SCAN+rVV10 run on C18H12 in C2/c, at 2 GPa finished: harmonic mean of the directional hole effective masses = 1.606 mₑ
LDA+U run on CuCs5O2Te in P4/mmm (remark: doubtful) finished: harmonic mean of the directional hole effective masses = 1.796 mₑ
rev-vdW-DF2 run on ordered GaTe0.25S0.75 in Pm finished: harmonic mean of the directional hole effective masses = 0.341 mₑ
PBEsol run on AlBN2 in R3m (remark: doubtful) finished: harmonic mean of the directional hole effective masses = 0.700 mₑ
LDA run on ScSiSe3 in P-31m (remark: doubtful) finished: harmonic mean of the directional hole effective masses = 0.963 mₑ
optPBE-vdW run on In3Al2P5 in R3m, -2% biaxial strain in the (11-20) plane finished: harmonic mean of the directional hole effective masses = 0.260 mₑ
PBEsol run on HgPbS2 in I-42d finished: harmonic mean of the directional hole effective masses = 2.366 mₑ
r²SCAN run on Mg3BeS2Se2 in R3m, (10-10)-plane biaxial strain: -2.25% finished: harmonic mean of the directional hole effective masses = 0.674 mₑ, energy difference ΔE with respect to the unstrained lattice = 2.794 meV atom⁻¹, ⟨σ∥⟩ (tension positive) = -0.676 GPa
r2SCAN+D3(BJ) run on C2Cl4N3P in Cmcm, at 1.5 GPa finished: harmonic mean of the directional hole effective masses = 1.571 mₑ
LDA run on In2NaBr3 in C2/m, C2 ordering, 50% unlike pairs (remark: doubtful) finished: harmonic mean of the directional hole effective masses = 0.665 mₑ
PBEsol run on AuYOSe in Cmme (remark: doubtful) finished: harmonic mean of the directional hole effective masses = 0.270 mₑ
PBEsol run on Al2IrCoBe8 in P-4m2, -1% [100] uniaxial strain finished: harmonic mean of the directional hole effective masses = 0.314 mₑ, energy difference ΔE with respect to the unstrained lattice = 1.017 meV atom⁻¹, σ_uniaxial (tensile > 0) = -4.067 GPa
WC run on H8P2ClF in F-43m (remark: doubtful) finished: harmonic mean of the directional hole effective masses = 1.237 mₑ
HSE06 run on AuPbF5 in P-1 (remark: doubtful) finished: harmonic mean of the directional hole effective masses = 0.516 mₑ
optPBE-vdW run on brookite TiO2 in Pbca, +3.6% shear strain between [001] and [100] finished: harmonic mean of the directional hole effective masses = 1.541 mₑ [experiment: unstrained TiO2 (anatase, I41/amd): hole mass = 0.8 m_e]
PBEsol run on Zn3PbS2Se2 in Cmm2 finished: harmonic mean of the directional hole effective masses = 0.720 mₑ, shear modulus (VRH average) = 14.01 GPa, polycrystalline Young's modulus (Hill) = 38.32 GPa, polycrystalline Poisson's ratio ν (Hill average) = 0.367, polycrystalline longitudinal elastic wave velocity vl = 3.452 km/s
GLLB-SC run on ZrCaSeO6 in P312 finished: harmonic mean of the directional hole effective masses = 5.994 mₑ
PBEsol run on Ag2In2S3Te in C2 (remark: doubtful: the gap is so narrow that the bands may be inverted) finished: harmonic mean of the directional hole effective masses = 0.115 mₑ
LMBJ run on ZnCu2SiSSe3 in Cm finished: harmonic mean of the directional hole effective masses = 0.592 mₑ
rVV10 run on C6H5FN2 in P-1, under 6 GPa (remark: doubtful: this method may have relaxed the cell to another structure than the given one) finished: harmonic mean of the directional hole effective masses = 3.284 mₑ
r²SCAN run on ordered Cd0.2Zn0.8S0.4Se0.6 in Imm2 finished: harmonic mean of the directional hole effective masses = 0.356 mₑ
r²SCAN run on InNiTlF6 in P312 (remark: doubtful: two programs disagree under PBEsol) finished: harmonic mean of the directional hole effective masses = 4.875 mₑ
PBEsol+D3(BJ) run on C5H3I2N in Fmm2, under 2 GPa finished: harmonic mean of the directional hole effective masses = 0.697 mₑ
r²SCAN run on PbInScCl6 in P312, keeping the ScInPbBr6 lattice finished: harmonic mean of the directional hole effective masses = 1.621 mₑ
r2SCAN+rVV10 run on Hf2SnBaO6 in Fm-3m finished: harmonic mean of the directional hole effective masses = 0.888 mₑ
r2SCAN+D3(BJ) run on C18H12N4 in P-1, (001)-plane biaxial strain: +1.5% (remark: doubtful) finished: harmonic mean of the directional hole effective masses = 0.861 mₑ
PBEsol run on TiCaP2O8 in C2/m (remark: doubtful) finished: harmonic mean of the directional hole effective masses = 3.433 mₑ
PBEsol run on Na2BaGeSSe3 in Cm, (001)-plane biaxial strain: +1% finished: harmonic mean of the directional hole effective masses = 0.982 mₑ, energy difference ΔE with respect to the unstrained lattice = 0.609 meV atom⁻¹, ⟨σ∥⟩ (tension positive) = 0.516 GPa
sX-LDA run on Al2NP in Pmn21 (remark: doubtful) finished: harmonic mean of the directional hole effective masses = 0.373 mₑ
MS0 run on ScCs2Br5 in P4/mmm (remark: doubtful) finished: harmonic mean of the directional hole effective masses = 1.445 mₑ
HSE06+D3 run on SiCl3 in R-3, +2.25% shear, axes [1-100] and [11-20] (remark: doubtful) finished: harmonic mean of the directional hole effective masses = 2.438 mₑ
PBEsol run on ordered In0.8Al0.2P0.4Sb0.6 in C2 (remark: doubtful: the gap is so narrow that the bands may be inverted) finished: harmonic mean of the directional hole effective masses = 0.060 mₑ